First-principles data

α-CaF₂, interstitial O (Oᵢ), at the energy minimum of the migration path | DFT (PBEsol) (remark: a rival form or path lies close; not checked against measurements) | relaxation volume of the defect with charge 0: 8.9 Å³
cubic C (Fd3̄m), interstitial H adjacent to a substitutional Be atom (Hᵢ–Be(C)), most stable geometry for each charge state | DD-r²SCAN | relaxation volume of the defect with charge 0: 6.3 Å³ | min. slope of formation energy vs. (001) biaxial tensile strain across orientational variants of the defect, charge 0: -347 meV/% | max. slope of formation energy vs. (001) biaxial tensile strain across orientational variants of the defect, charge 0: -289 meV/% | strain sensitivity of the defect formation energy under [110] uniaxial tensile stress, signed minimum over orientations (q = 0): -211 meV/% | maximum ∂E_form/∂ε over orientations, uniaxial tension along [110] with lateral relaxation, charge state 0: -90 meV/%
sphalerite ZnTe, Mn substitutional on Zn (Mn(Zn)), most stable geometry for each charge state | DD-r²SCAN (remark: not checked against measurements) | relaxation volume of the defect with charge 0: 7.1 Å³ | formation energy sensitivity to equibiaxial tensile strain in the (001) plane for the defect with charge 0, ∂E_form/∂ε: -21 meV/% | formation energy change per unit tensile strain under [110] uniaxial stress, defect charge 0: -10 meV/%
α-Al2O3 (R-3c), Os on Al's site, in its lowest form at each charge | r2SCAN meta-GGA (remark: not checked against measurements) | defect relaxation volume in charge state +1 at E_F = E_VBM: 7.5 Å³ | Ω_rel for q = +1 with E_F at the conduction-band minimum: 15.5 Å³
beta-Ga₂O₃ (C2/m), Zn substitutional on Ga adjacent to a Si substitutional on Ga (Zn(Ga)–Si(Ga)), most stable geometry for each charge state | DD-r²SCAN (remark: not checked against measurements) | relaxation volume of the defect with charge 0: -2.2 Å³ | formation energy sensitivity to equibiaxial tensile strain in the (001) plane for the defect with charge 0, ∂E_form/∂ε: 23 meV/% | formation energy change per unit tensile strain under [100] uniaxial stress, defect charge 0: 1 meV/%
4H-SiC, interstitial C adjacent to an As substitutional on Si (Cᵢ–As(Si)), most stable geometry for each charge state | DD-r²SCAN (remark: the spin is unsure; the pair may not be bound; not checked against measurements) | defect relaxation volume in charge state +1 at E_F = E_VBM: 15.1 Å³ | Ω_rel for q = +1 with E_F at the conduction-band minimum: 15.6 Å³ | dE_f/dε_∥ ((001) biaxial strain, tension positive, charge state +1, E_F = E_VBM): -459 meV/% | strain derivative of the defect formation energy for uniaxial stress along [100] (tensile strain positive), charge state +1, E_F at the VBM, minimum over defect orientations: -236 meV/% | upper limit over orientations of the formation energy vs. tensile strain slope, uniaxial stress along [100], charge +1, Fermi energy at the valence band edge: -79 meV/%
hexagonal NbSi₂ (P6₂22), interstitial P (Pᵢ) diffusion, kick-out path (P onto the Si site, Si ejected), highest saddle in the [001] direction, P bonded to 4 Si and 5 Nb, with off-lattice host Si | r2SCAN meta-GGA (remark: rough, from a coarse k-mesh) | defect relaxation volume: 15.1 Å³
Si-I, interstitial Cr adjacent to a substitutional Ga atom (Crᵢ–Ga(Si)), most stable geometry for each charge state | DD-r²SCAN | relaxation volume of the defect with charge 0: 10.3 Å³ | formation energy sensitivity to equibiaxial tensile strain in the (001) plane for the defect with charge 0, ∂E_form/∂ε: -80 meV/% | strain sensitivity of the defect formation energy under [110] uniaxial tensile stress, signed minimum over orientations (q = 0): -40 meV/% | maximum ∂E_form/∂ε over orientations, uniaxial tension along [110] with lateral relaxation, charge state 0: -35 meV/%
zinc-blende AlAs (F-43m), interstitial Ga, in the lowest form on its migration path | DFT (PBEsol) (remark: not checked against measurements) | defect relaxation volume in charge state +1 at E_F = E_VBM: 14.7 Å³ | Ω_rel for q = +1 with E_F at the conduction-band minimum: 11.0 Å³
trigonal W₂C (P3̄1m), oxygen trapped by the carbon vacancy, lowest-energy C site, O coordinated by 4 W and 2 C | r2SCAN meta-GGA (remark: rough, from a coarse k-mesh) | defect relaxation volume: 2.6 Å³
HfZrO₄ (Pc), La substitutional on Hf adjacent to a C substitutional on O (La(Hf)–C(O)), ordered alloy, ground-state structure in each charge state | r2SCAN meta-GGA (remark: the pair may not be bound; not checked against measurements) | defect relaxation volume in charge state -3 at E_F = E_VBM: 25.2 Å³ | Ω_rel for q = -3 with E_F at the conduction-band minimum: 18.9 Å³ | dE_f/dε_∥ ((001) biaxial strain, tension positive, charge state -3, E_F = E_VBM): -412 meV/% | strain derivative of the defect formation energy under uniaxial tension along [100], charge state -3, Fermi level at the VBM: -49 meV/%
baddeleyite-type HfO₂, Sc substitutional on Hf adjacent to a Lu substitutional on Hf (Sc(Hf)–Lu(Hf)), most stable geometry for each charge state | DD-r²SCAN (remark: the pair may not be bound; not checked against measurements) | defect relaxation volume in charge state -2 at E_F = E_VBM: 7.8 Å³ | Ω_rel for q = -2 with E_F at the conduction-band minimum: 5.3 Å³ | dE_f/dε_∥ ((001) biaxial strain, tension positive, charge state -2, E_F = E_VBM): -163 meV/% | strain derivative of the defect formation energy under uniaxial tension along [100], charge state -2, Fermi level at the VBM: -126 meV/%
zinc-blende SiGe, interstitial W (Wᵢ), alloy with ordered site occupancies, in the most stable geometry found along its diffusion pathway | DFT (PBEsol) (remark: not checked against measurements) | relaxation volume of the defect with charge 0: 3.8 Å³
zincite (ZnO), Na substitutional on Zn adjacent to a Li substitutional on Zn (Na(Zn)–Li(Zn)), most stable geometry for each charge state | DD-r²SCAN (remark: not checked against measurements) | defect relaxation volume in charge state -1 at E_F = E_VBM: 3.2 Å³ | Ω_rel for q = -1 with E_F at the conduction-band minimum: 0.7 Å³ | dE_f/dε_∥ ((001) biaxial strain, tension positive, charge state -1, E_F = E_VBM): -25 meV/% | strain derivative of the defect formation energy for uniaxial stress along [100] (tensile strain positive), charge state -1, E_F at the VBM, minimum over defect orientations: -12 meV/% | upper limit over orientations of the formation energy vs. tensile strain slope, uniaxial stress along [100], charge -1, Fermi energy at the valence band edge: 2 meV/%
cubic Y2O3 (Ia-3), Ge on Y's site next to N on O's site, in its lowest form at each charge | r2SCAN meta-GGA (remark: not checked against measurements) | defect relaxation volume in charge state +1 at E_F = E_VBM: -8.4 Å³ | Ω_rel for q = +1 with E_F at the conduction-band minimum: -4.0 Å³
cubic Nb (Im3̄m), interstitial F (Fᵢ) diffusion, rate-limiting transition state for 3D diffusion, F adjacent to 4 Nb | r2SCAN meta-GGA (remark: rough, from a coarse k-mesh) | defect relaxation volume: 12.5 Å³